First-principles data

GaAl3Hg2Se4Te4 [No. 5]; DFT-r2SCAN; ΔH_f -0.60 eV per atom